Calculated properties

According to DFT-r2SCAN, an O vacancy with added NH near the interface of orthorhombic Hf₀.₅Zr₀.₅O₂(100) on amorphous SiO₂ (in o-Hf₀.₅Zr₀.₅O₂, 0.3 Å away from interface 1) (remark: one site in one model; one charge is only metastable; the same calculation in HSE06 missed its lab check) has a thermodynamic transition level (0/-1) with respect to the valence band maximum of orthorhombic Hf₀.₅Zr₀.₅O₂ of 4.59 eV.